[DFT-r2SCAN] MgO (Fm-3m), (110)[001] shear loading, all other σ_ij = 0 (remark: past the first instability in r2SCAN): length of the most stretched Mg–O bond at 31.5% shear strain = 2.203 Å, length of the most stretched Mg–O bond at 33.8% shear strain = 2.227 Å, length of the most stretched Mg–O bond at 35% shear strain = 2.241 Å, length of the most stretched Mg–O bond at 36.8% shear strain = 2.268 Å, length of the most stretched Mg–O bond at 38.5% shear strain = 2.298 Å